Simulation summary

Crystal	Space group	System	Method	Remark	Result
Rb2NaScCl6	Fm-3m	on the lattice of Rb2NaAlCl6	TASK	-	median energy of optical transitions 12.91 eV
Au4Cr	C2/m	biaxial ε_∥ = +4.5%, (001) plane	vdW-DF-C09	-	magnetic moment per atom 0.00 μB per atom
Li3H2F	Immm	-	r2SCAN	-	electron effective mass 0.68 m_0
Al3CuCo2Ca3Sr3	Cm	-	PBEsol	-	longitudinal acoustic velocity (polycrystalline average) 3.594 km/s; S-wave velocity of the polycrystalline material 1.772 km/s; Debye characteristic temperature from elastic data 192.7 K
AlTa	Cmmm	-	PBEsol	-	cell volume per atom 16.4 Å3/atom
AlAuPd2	P4/mmm	-	r2SCAN	-	DOS near E_F (about ±0.2 eV) 0.289 states/eV per atom; mean Fermi velocity ⟨v_F⟩ 8.410 10⁵ m/s; Hill-averaged shear modulus G_H 48.93 GPa; polycrystalline Young's modulus (Hill) 133.7 GPa; second-order elastic constant C11 220.3 GPa; second-order elastic constant C12 130.7 GPa
La2MgSr	Pmm2	-	MS0	-	cell volume per atom 36.7 Å3/atom
SrNa2GeCl6	R3	-	HSE06	-	computed energy band gap 5.11 eV
ordered Cd0.5Zn0.5AlInO4	Cm	-	optPBE-vdW	-	electron effective mass 0.23 m_0
PdRuTi4	P4/mmm	-	HSE03	-	cell volume per atom 15.4 Å3/atom
CaO2	Immm	-	AFQMC	-	cohesive energy 4.586 eV per atom
In3AuTa4	P4/mmm	-	SevenNet-l3i5 (machine-learned potential)	-	Hill-averaged shear modulus G_H 24.62 GPa; polycrystalline Young's modulus (Hill) 70.20 GPa; second-order elastic constant C11 183.8 GPa; second-order elastic constant C12 137.6 GPa; second-order elastic constant C13 140.5 GPa; second-order elastic constant C33 226.8 GPa
ZrIrCuIn	F-43m	-	HSE06	-	computed energy band gap 0.00 eV
AlGa2In3N6	P3m1	-	PET-MAD-S 1.6 (machine-learned potential)	-	incompressibility 164 GPa
Al3Ni5	Cmmm	-	HSE06	-	cell volume per atom 11.3 Å3/atom
Ga5N4P	Imm2	-	PET-OMAD-S (machine-learned potential)	-	cell volume per atom 12.8 Å3/atom
ZrTiGe	Ima2	constrained to the TiNbGe lattice	r2SCAN+D3(BJ)	-	DOS near E_F (about ±0.2 eV) 0.461 states/eV per atom
Mo2W2NbC5	P3m1	-	HSE06	-	DOS near E_F (about ±0.2 eV) 0.219 states/eV per atom
KRhO2	P-3m1	-	PBEsol	-	ΔH_f -1.06 eV per atom
CuLiHf4	Cmmm	-	HSE06	without LO-TO splitting	highest-frequency Γ mode without LO–TO splitting 434 cm^-1
Al4Co5Ge	P4/mmm	-	r2SCAN	-	magnetic moment per atom 0.16 μB per atom
Sr4GeTeI2	P2/m	uniaxial strain ε = +3% along [100]	PBEsol	-	softest optical mode frequency at q = 0 (negative if unstable) 26.26 cm^-1
V3Ru	Pm-3n	-	TPSS	doubtful: it includes the strain energy of another functional's geometry	ΔH_f -0.25 eV per atom
In4N2PBi	P3m1	-	PBEsol	-	cell volume per atom 21.8 Å3/atom